DFT results

t-phase Hf₀.₅Zr₀.₅O₂ (space group P42/nmc) with 3.12 cation% Ga and 3.12 cation% P, zero stress, one Hf₁₅Zr₁₅GaPO₆₄ special quasirandom structure (SQS) by HSE06 on r2SCAN+rVV10 geometries (remark: not checked against measurements) => highest filled level relative to the polar Pca21 phase's (aligned at the anions) -0.21 eV, lowest empty level relative to the polar Pca21 phase's (aligned at the anions) 0.17 eV
initially bare Si(111), with adatoms and rest atoms (2×2), after adsorbing 11.7 I per nm², removal of one surface atom as SiI4(g), 1.53 nm² cell by rev-vdW-DF2//r2SCAN+rVV10 (remark: not checked against measurements; a rebuilt layer, which a real surface needn't reach; an upper bound) => removal energy (at the easiest site found, with any ligands taken from the surface) 1.51 eV
clean (110) surface of GaAs, reaction H2S → SH* + H* (dissociative adsorption), 1.35 nm² slab cell by transition-state theory on RPBE//r2SCAN+rVV10 (remark: r2SCAN+rVV10 missed its lab check on barriers) => log10 of the rate of crossing the barrier in s⁻¹ (from the gas at 1 Torr, per free site, 100 °C) -7.3, log10 of the rate of crossing the barrier in s⁻¹ (from the gas at 1 Torr, per free site, 200 °C) -5.3, log10 of the rate of crossing the barrier in s⁻¹ (from the gas at 1 Torr, per free site, 300 °C) -4.0, log10 of the rate of crossing the barrier in s⁻¹ (from the gas at 1 Torr, per free site, 400 °C) -3.1, log10 of the rate constant of crossing the barrier in s⁻¹ (from the adsorbed state, 100 °C) 1.0, log10 of the rate constant of crossing the barrier in s⁻¹ (from the adsorbed state, 200 °C) 3.5
scandium-doped HfO₂ in the polar Pca2_1 phase, Sc on 6.25% of cation sites with compensating V_O on 1.56% of O sites, +2% biaxial strain relative to the polar phase's (001) plane, lowest-energy orientation for this phase, one Hf₃₀Sc₂O₆₃ SQS cell by r2SCAN+rVV10 => volume per cation site 33.83 Å³, mean in-plane stress (positive if tensile) 6.1 GPa
tetragonal ZrSiO₄ (I4₁/amd), silicon–oxygen divacancy, charge -1, spin 1/2, about C1 symmetry, nucleus: Zr with 8 O at 2.00 to 2.40 Å, 2.15 Å from the atom with the most spin by r2SCAN on HSE06 geometries (remark: this charge is never the stable one; the isotropic part is numerically unsure by about 3 MHz; the isotropic part lacks core polarization; in a test radical the isotropic part was over 25% off the all-electron value) => isotropic ⁹¹Zr hyperfine coupling a -3.36 MHz
Cl on O's site in amorphous In-Ga-Zn oxide (In:Ga:Zn = 3:1:1), at an O site originally bonded to In at 2.10 Å, In at 2.18 Å, In at 2.23 Å, In at 2.40 Å by HSE06 (remark: a learned potential made the glass; not checked against measurements; one site in one model; includes a lasting rearrangement of the glass) => Fermi level, counted upwards from the conduction band minimum, at which the ion takes two electrons and parts into a neutral O vacancy and a distant ion (charge +1) 1.42 eV
amorphous SiO2 with 4.1 OH per nm², band of the O-H stretch of hydrogen-bonded OH bonded to Si (the higher in wavenumber of 2 such; one mode per cell) at the reacting site before the step O-H* + SiMe3(OMe) → O-SiMe2(OMe)* + CH4, 1.5 nm² cell by r2SCAN+rVV10 (remark: such values missed their lab check in r2SCAN+rVV10; one small patch, and a learned potential made the glass; rough for a hydrogen-bonded group) => anharmonic wavenumber (Morse estimate) 3395 cm-1
amorphous Ga-Zn oxide (Ga:Zn = 2:1), O atom (bonded to 4 Ga at 1.82 to 2.24 Å), defect-free, quenched sample 5 by r2SCAN (remark: such values missed their lab check; a learned potential made the glass) => quadrupole coupling C_Q of ¹⁷O 3.16 MHz, field-gradient asymmetry η 0.45
CH₃(ads) on RuAl(110) with Al/Ru termination by RPBE//rev-vdW-DF2 (remark: the same calculation in rev-vdW-DF2 missed its lab check) => adsorption energy (negative if bound) -1.58 eV, formation energy (against CH4(g) and H2(g)) 0.79 eV
rutile TiO₂, yttrium substitutional on titanium, charge 0, spin 1/2, about C1 symmetry, nucleus: O with 3 Ti at 1.92 to 2.05 Å, 2.75 Å from the atom with the most spin by r2SCAN on HSE06 geometries (remark: the sign means little, as η is near 1) => quadrupole coupling eQVzz/h of ¹⁷O 1.35 MHz
Sr and Hf co-doped wurtzite GaN (8.33% and 8.33% of cation sites, respectively), zero stress, one Ga₄₀Sr₄Hf₄N₄₈ special quasirandom structure (SQS) by PBEsol (remark: not checked against measurements) => electromechanical coupling kt² 2.4 %
gaseous Cu(hfac)2, name: bis(hexafluoroacetylacetonato)copper by ωB97X-D3(BJ) => Hirshfeld charge on the Cu atom 0.69 e, Hirshfeld charge on each hexafluoroacetylacetonato ligand -0.35 e, Hirshfeld spin population on the Cu atom 0.71, Hirshfeld spin population on each hexafluoroacetylacetonato ligand 0.14
a-GaZnO (Ga:Zn = 1:1), Ga atom (bonded to 4 O; 3.42 Å from the defect) at an O vacancy holding one H (charge +1; as H on metal; the missing O was bonded to 1 Ga and 2 Zn; nearest metals Zn at 1.7 Å, Zn at 2.0 Å, Ga at 2.9 Å, Ga at 3.0 Å and Ga at 3.4 Å) by HSE06 on r2SCAN geometries (remark: such values missed their lab check; a learned potential made the glass) => quadrupole coupling C_Q of ⁷¹Ga 10.2 MHz
corundum-type Ga₂O₃, carbon substitutional on oxygen, charge state -1, 1 unpaired electron by PBEsol (partly with r2SCAN force constants) + T-matrix (remark: not checked against measurements; the defect's scattering is probably a little low; a charged defect's resonance can depend on the cell's size; leaves out scattering by the defect's spin or reorientation; the change in the bonds probably reaches beyond the atoms calculated) => lowest resonant phonon-scattering frequency (sharp or broad, from the scattering phase shifts) 3.2 THz
Br adsorbed on clean Ru(10-10), coverage 6.5 nm⁻², lateral cell area of 0.92 nm² by r2SCAN+rVV10 (remark: r2SCAN+rVV10's magnetism here may be an artefact) => mean Bader charge (added Br bonded to 3 Ru) -0.36 e, mean Br-Ru bond length (added Br bonded to 3 Ru) 2.644 Å
dissociation of adsorbed SiBrI into adsorbed SiI and Br on Si/Ti-terminated C54 TiSi₂(131) (a < b < c setting) by r2SCAN+rVV10//rev-vdW-DF2 (remark: the same calculation in rev-vdW-DF2 missed its lab check; a bond is so stretched that an adsorbate may be little more than its pieces; further bonds break past the saddle) => activation barrier from the adsorbed reactant 0.00 eV
β-Si₃N₄(0001) slab with 6.0 NH₂ and 6.0 NH surface sites per nm², reaction N-Zr(NH2)(NMe2)2* + NH3 → N-Zr(NH2)2(NMe2)* + HNMe2 (co-reactant's ligand exchange; following N-H* + Zr(NMe2)4 → N-Zr(NMe2)3* + HNMe2 and then N-Zr(NMe2)3* + NH3 → N-Zr(NH2)(NMe2)2* + HNMe2; the grafted Zr is bonded to one NH and one NH2 of the surface), periodic cell with a 1.50 nm² cross section by transition-state theory on HSE06-D3(BJ)//r2SCAN+rVV10 (remark: r2SCAN+rVV10 missed its lab check on barriers; the products lie above the transition state) => log10 of the rate of crossing the barrier in s⁻¹ (from the gas at 1 Torr, per free site, 100 °C) -0.7, log10 of the rate of crossing the barrier in s⁻¹ (from the gas at 1 Torr, per free site, 200 °C) -0.1, log10 of the rate of crossing the barrier in s⁻¹ (from the gas at 1 Torr, per free site, 300 °C) 0.4, log10 of the rate of crossing the barrier in s⁻¹ (from the gas at 1 Torr, per free site, 400 °C) 0.7, log10 of the rate constant of crossing the barrier in s⁻¹ (from the adsorbed state, 100 °C) 3.3, log10 of the rate constant of crossing the barrier in s⁻¹ (from the adsorbed state, 200 °C) 5.4
3C-SiC (F-43m), Rh on Si's site, 3C polytype, charge 0, spin 1/2, about C3v symmetry, nucleus: C with 4 Si at 1.88 to 1.89 Å, 4.78 Å from the atom with the most spin, mean of 3 alike by PBEsol on HSE06 geometries => isotropic ¹³C hyperfine coupling a 24.8 MHz, axial ¹³C hyperfine coupling b (A∥ = a + 2b) 0.59 MHz, net spin on the atom (in its Voronoi cell) 0.009 electrons
conversion of adsorbed CHCHCHCCHCH and adsorbed oxygen into adsorbed CHCHCCHCCH and adsorbed OH on Rh(100) by optB88-vdW//rev-vdW-DF2 (remark: not checked against measurements) => reaction energy (each species adsorbed separately) -0.22 eV
hexagonal TiB₂ (P6/mmm), rhenium diffusion via vacancies, substituting for Ti, as a complex with a vacant Ti site by RPBE on r2SCAN geometries (remark: not checked against measurements; activation energies built on it missed their lab check) => migration barrier (within the (001) plane) 6.74 eV, upper bound on the migration barrier (in all three dimensions) 8.64 eV, top of the highest hop in which the guest moves (above the lowest guest-vacancy pair) 6.74 eV
unmodified ZrO₂(001) in the monoclinic phase, ordered monolayer of the carboxylic acid C7H6O2 (R-COOH → RCOO* + H*, R = phenyl, H* on a surface anion), packing density 3.73 molecules/nm², 1 per supercell by optB88-vdW on rev-vdW-DF2 geometries (remark: not checked against measurements; the surface may rebuild to a lower form; includes a rearrangement of the surface) => reaction energy per molecule (from the uncoated surface and the gas, negative if favourable) -2.80 eV
amorphous InGaZnO₄ slab bearing 6.9 OH per square nanometer of surface, band of the O-H stretch of OH bonded to two Zn (one mode per cell) at the reacting site before the step O-H* + O-ZnEt* → (O)2Zn* + C2H6 (earlier: ZnEt2 binds at O-H and loses Et as C2H6), lateral cell size 1.2 nm² by r2SCAN+rVV10 (remark: such values missed their lab check in r2SCAN+rVV10; one small patch, and a learned potential made the glass) => harmonic wavenumber 3759 cm-1, anharmonic wavenumber (Morse estimate) 3569 cm-1, harmonic wavenumber with D in place of H 2736 cm-1
Al(CH₃)₃* dissociation into Al(CH₃)₂* and CH₃* on Cl-precovered Mo(110) (8.0 Cl/nm²), simulation cell of 1.12 nm² in the surface plane by r2SCAN+rVV10//rev-vdW-DF2 (remark: the same calculation in rev-vdW-DF2 missed its lab check on clean surfaces' barriers; the saddle has no imaginary mode on a rigid slab; the layer rearranges into a higher form than its reference, and a lower one may exist) => activation barrier from the adsorbed reactant 0.85 eV, energy of the transition state relative to the gas-phase reactant 0.29 eV
rhombohedral LaAlO3 (R-3c), Mg on Al's site next to interstitial H, in its lowest form at each charge by DD-r2SCAN (remark: rough, as the host's stress is far from linear; the supercell may bias an open shell's anisotropy; not checked against measurements) => slope of the formation energy with tensile biaxial strain in the (001) plane (charge +1, Fermi level at the valence band top) -304 meV/%, slope of the formation energy with tensile strain under uniaxial stress along [100] (charge +1, Fermi level at the valence band top, minimum over orientations) -92 meV/%, slope of the formation energy with tensile strain under uniaxial stress along [100] (charge +1, Fermi level at the valence band top, maximum over orientations) -35 meV/%
SrO/BaO superlattice (rock salt, (111) orientation), 2/2 cation-plane stacking, zero stress, R-3m symmetry by r2SCAN+rVV10 (remark: not checked against measurements) => mean bond length of Sr 2.610 Å, shortest bond of Sr 2.609 Å, effective coordination number of Sr 6, largest displacement of Sr from its ideal site 0.10 Å, mean bond length of Ba 2.724 Å, shortest bond of Ba 2.724 Å
cubic Nb₃Al (Pm-3n), freestanding nanowire (growth direction [111], diameter 0.45 nm), wire stoichiometry Al₂Nb₆, 8 atoms in the 1D unit cell by r2SCAN (remark: partly reconstructed from the ideal cut; magnetic here, unlike the bulk, perhaps spuriously) => mean change in bond length on relaxing from the ideal cut -3.7 %, largest distance between nuclei across the wire 3.5 Å
interstitial O near the a-HfO₂/a-InGaZnO₄ interface, 0.0 Å into amorphous HfO₂ from interface 1, bonded to 2 O at charge +2 and to 1 Ga + 1 Hf + 1 Zn at charge -2 by HSE06 (remark: one site in one model; includes a wider rearrangement of the stack; the defect moves or rebonds away from this site; this method missed its lab check) => effective correlation energy U (charge 0) 2.02 eV
4H-SiC (P63mc) with Se on 6.25% of the Si sites (3.0×10²¹ cm⁻³), periodic array of neutral dopants, site beside 4 C (quasi-cubic), at the undoped r2SCAN lattice, site symmetry m, no spin-orbit coupling by HSE06 on r2SCAN geometries (remark: not checked against measurements; another form is close in energy, and other methods may prefer it) => shift of the valence band edge on doping (aligned at the host's cores) -0.051 eV, spectral weight kept by the valence band edge 87 %, share of the valence band edge on Se 3.5 %
V2N (P-31m), Ta on V's site by optB86b-vdW on r2SCAN geometries (remark: not checked against measurements) => solution energy (against bulk Ta and bulk V) 0.46 eV
HCl/Si-terminated Mo₃Si(110) with an C precoverage of 8.9 nm⁻², simulation cell of 1.35 nm² in the surface plane by RPBE//rev-vdW-DF2 (remark: the same calculation in rev-vdW-DF2 missed its lab check on clean surfaces; the surface itself rearranges; may include a further rebuilding of the surface) => adsorption energy (negative if bound) 0.04 eV, change in adsorption energy from the clean surface (positive if weaker) -0.08 eV
Zn at the Ir/TiN coincidence phase boundary with (111) planes facing each other and Ti-terminated TiN, most stable solute position, Γ = 1/1.02 atoms/nm², 16:13 interface supercell, twisted by 13.9°, TiN lattice strained 0.8% and 0.8% by r2SCAN (remark: an idealized interface, with no sites tried inside the TiN) => shortest Zn-Ir distance from the solute 2.70 Å, Bader charge of the Zn solute 0.67 e, Hirshfeld magnetic moment of the Zn solute 0.00 μB, Voronoi volume of the Zn solute 14.6 Å³
reaction SiH2Cl2* → SiHCl2* + H* on Si-terminated MnP-type RhSi(011) (axes b < a < c) precovered with 4.4 PF3 per nm², simulation cell of 1.58 nm² in the surface plane by r2SCAN+rVV10//rev-vdW-DF2 (remark: the same calculation in rev-vdW-DF2 missed its lab check on clean surfaces' barriers) => activation barrier from the adsorbed reactant 0.20 eV, reverse activation barrier from the separately adsorbed products 0.65 eV, energy of the transition state relative to the gas-phase reactant -0.15 eV